With DFT-r2SCAN, we obtain for a (310)-oriented surface of Sc₅GeTe₄ (I4/m) a surface energy of 0.49 J/m².